First-principles data

| crystal | case | functional | remark | result |
|---|---|---|---|---|
| H2O2 + Ge(OH)3(OGe(OH)3) → Ge(OH)3(OOH) + Ge(OH)4 (in water) | in pure water, 1 M undissociated molecules, continuum solvation only | ωB97M-V/SMD//B3LYP-D4 | checked against only a few measurements | Gibbs free energy change for the reaction at 25 °C 13.9 kJ/mol; Eel(products) − Eel(reactants) 24.0 kJ/mol |
| HF + Hf(NH2)3(NHHf(NH2)3) → HfF(NH2)3 + Hf(NH2)4 (in water) | in pure water, 1 M undissociated molecules, continuum solvation only | LC-ωPBE-D3(BJ)/SMD//B3LYP-D4 | checked against only a few measurements; the continuum hydrates HF too weakly | Gibbs free energy change for the reaction at 25 °C -120.9 kJ/mol |
| HF + Si(SiH3)3(SiH2OH) → SiH2F(OH) + SiH(SiH3)3 (in water) | in pure water, 1 M undissociated molecules, continuum solvation only | r²SCAN-D4/SMD//B3LYP-D4 | checked against only a few measurements; the continuum hydrates HF too weakly | Gibbs free energy change for the reaction at 25 °C -133.1 kJ/mol |
| HCl + Sn(OH)2(CH3)(OSn(OH)3) → Sn(OH)3(CH3) + SnCl(OH)3 (in water) | in pure water, 1 M undissociated molecules, continuum solvation only | ωB97M-V/C-PCM//B3LYP-D4 | checked against only a few measurements | Gibbs free energy change for the reaction at 25 °C -52.4 kJ/mol |
| NH3 + SiH2(GeH3)2 → SiH2(NH2)(GeH3) + GeH4 (in water) | in pure water, 1 M undissociated molecules, continuum solvation only | LC-ωPBE-D3(BJ)/SMD//B3LYP-D4 | checked against only a few measurements | Gibbs free energy change for the reaction at 25 °C -14.1 kJ/mol |
| the aqueous reaction CH3C(O)OOH + SiHF(OH)2 → CH3COOH + SiF(OH)3 | undissociated molecules at 1 mol/L in pure water, no explicit solvent | LC-ωPBE-D3(BJ)/SMD//B3LYP-D4 | checked against only a few measurements | Gibbs free energy change for the reaction at 25 °C -449.1 kJ/mol |
| the aqueous reaction Cl2 + Si(OH)(SiH3)3 → SiCl(OH)(SiH3)2 + SiH3Cl | undissociated molecules at 1 mol/L in pure water, no explicit solvent | ωB97M-V/C-PCM//B3LYP-D4 | checked against only a few measurements | Gibbs free energy change for the reaction at 25 °C -375.5 kJ/mol |
| aqueous substitution reaction between H3PO4 and Sn(OH)3(OSn(OH)3) yielding Sn(OH)3(OP(O)(OH)2) and Sn(OH)4 | in pure water, 1 M undissociated molecules, continuum solvation only | DLPNO-CCSD(T)/CBS//B3LYP-D4 plus ωB97M-V/SMD solvation | checked against only a few measurements | Gibbs free energy change for the reaction at 25 °C -12.1 kJ/mol |